Computed values

DFT-r2SCAN gives a 2D slab of CuF2 (keeping the AgF2 lattice) an ionization energy of 7.88 eV.
PBE+D3(BJ) gives orthorhombic ordered Hf0.25Zr0.25Ti0.5Se2 (Pmm2) ([100], [010] shear strain component = +5.4%) an energy relative to the unstrained cell of 6.361 meV/atom and a shear stress of 1.571 GPa.
rev-vdW-DF2 predicts that orthorhombic ordered GeS0.5Se0.5 (Pmn21) (biaxially strained by +2.4% in the (010) plane) has an energy relative to the unstrained cell of 6.746 meV/atom and a mean in-plane stress, positive in tension of 2.015 GPa.
DFT-HSE06 predicts that a 2D slab of GeSc2Te4 (+0.8% uniaxial strain along the shortest lattice vector) has a calculated band gap of 1.33 eV.
r2SCAN+rVV10 gives monoclinic RuO4 (C2/c) (at a pressure of 2 GPa) (remark: doubtful) a hole mass (harmonic mean over directions) of 1.912 m_e.
SevenNet-l3i5 (machine-learned potential) gives rhombohedral ordered ScIn0.5Ga0.5O3 (R3) a formation energy of -2.57 eV/atom.
SevenNet-l3i5+D3(BJ) (machine-learned potential) predicts that monoclinic ordered Sn0.25Si0.75O2 (C2/m) has a volume of 8.9 Å³/atom.
PET-MAD-S 1.6 (machine-learned potential) gives SnGe (P63mc) a transverse speed of sound in a polycrystal of 2.241 km/s and an elastic Debye temperature of 241.6 K.
DFT-PBE gives hexagonal PbGaTi6 (P-6m2) (remark: doubtful) a density of states within about 0.2 eV of the Fermi level of 0.875 states/eV per atom.
DFT-PBEsol gives TaAs (P-6m2) a volume of 17.1 Å³/atom.
DFT-PBE predicts that tetragonal CuNb (P4/mmm) has a bulk modulus of 162 GPa.
DFT-PBEsol gives cubic Li2S (Fm-3m) (at a pressure of 4 GPa) (remark: doubtful) a lattice constant a of 5.544 Å and a mean distance to the nearest neighbour of 2.401 Å. When Li2S (fluorite, Fm-3m) at ambient pressure is measured, a = 5.71 Å (X-ray diffraction).
SCAN gives HgMg3S3Se (P3m1) a calculated smallest direct gap of 1.548 eV.
PBE+D3(BJ) gives trigonal WSnS2Se2 (P3m1) a calculated band gap of 0.00 eV.
DFT-PBEsol predicts that Ru2NiSi6 (I4/mmm) has a density of states within about 0.2 eV of the Fermi level of 0.445 states/eV per atom, a shear modulus (Hill average) of 38.46 GPa, a Young's modulus (Hill average) of 107.6 GPa, an elastic constant C11 of 197.8 GPa, an elastic constant C12 of 152.9 GPa and an elastic constant C13 of 170.0 GPa.
DFT-r2SCAN predicts that ZrMoSiGe (Pmmm) has a longest distance from Mo to its first shell of neighbours of 3.082 Å.